Computed values

Within rev-vdW-DF2//r²SCAN+rVV10, Sn(OtBu)4 adsorbed on hydroxylated α-Al2O3(0001), with 15.3 bridging OH per nm² (molecularly adsorbed at 0.73 per nm²) (remark: not checked against measurements) is found to have an adsorption energy (negative if bound) of -0.81 eV.
acetic acid adsorbed on a free monolayer of WSe2 (molecularly adsorbed at 0.66 per nm²) was studied in RPBE-D3//r²SCAN+rVV10 (remark: not checked against measurements), where its adsorption energy (negative if bound) equals -0.32 eV.
Ir(MeCp)(cod) adsorbed on Ir(211) precovered with 7.7 O per nm² (1.82 nm² cell, cod: 1,5-cyclooctadiene) was studied in optB88-vdW//rev-vdW-DF2 (remark: the same calculation in rev-vdW-DF2 missed its lab check on clean surfaces; an adsorbed state may be short-lived), where its adsorption energy (negative if bound) equals -2.60 eV.
N₂ on clean monoclinic ZrO₂(-111) (molecularly adsorbed at 0.75 per nm²) was studied in ωB97M-V//r²SCAN+rVV10, where its adsorption energy (negative if bound) equals -0.36 eV.
Within r²SCAN+rVV10 in VASP, SiI4 adsorbed on bare NiAl(110) (coverage 1.08 per nm², intact) (remark: this method missed its lab check; at best metastable, as a reacted form is lower in r2SCAN+rVV10) is found to have an adsorption energy (negative if bound) of -0.72 eV.
HCN adsorbed on Si-terminated MnP-type RhSi(011) (axes b < a < c) was studied in optB88-vdW//rev-vdW-DF2 (remark: the same calculation in rev-vdW-DF2 missed its lab check), where its adsorption energy (negative if bound) equals -1.00 eV and its formation energy (against CH4(g), NH3(g) and H2(g)) equals 2.09 eV.
adsorbed SO₂ on clean TiN(100) (molecularly adsorbed at 0.86 per nm²) was studied in vdW-DF2 (remark: the same calculation in r2SCAN+rVV10 missed its lab check), where its adsorption energy (negative if bound) equals -2.55 eV.
Within r²SCAN+rVV10, SiMe3Cl adsorbed on a free sheet of graphene (coverage 0.77 per nm², intact) (remark: not checked against measurements) is found to have an adsorption energy (negative if bound) of -0.36 eV.
Within rev-vdW-DF2, Hf(OMe)4 adsorbed on bare Co(0001) (molecularly adsorbed at 0.68 per nm²) (remark: the same calculation in r2SCAN+rVV10 missed its lab check; counts from the monomer, though the vapour can be largely dimers) is found to have an adsorption energy (negative if bound) of -1.59 eV.
InCl₃ adsorbed on Cl-terminated Si(100)-(2×1) with one Cl per dimer atom (molecularly adsorbed at 0.85 per nm²) was studied in r²SCAN+rVV10 (remark: not checked against measurements; counts from the monomer, though the vapour can be largely dimers), where its adsorption energy (negative if bound) equals -0.52 eV.
Within optB88-vdW//rev-vdW-DF2, adsorbed HCl on Mo(321) with preadsorbed Cl at 9.0 atoms/nm² (slab area 1.11 × 10⁻¹⁴ cm² per cell) (remark: the same calculation in rev-vdW-DF2 missed its lab check on clean surfaces) is found to have an adsorption energy (negative if bound) of -0.26 eV.
NH3 adsorbed on bare TaC(100) (coverage 0.78 per nm², intact) was studied in rev-vdW-DF2 (remark: the same calculation in r2SCAN+rVV10 missed its lab check), where its adsorption energy (negative if bound) equals -1.15 eV.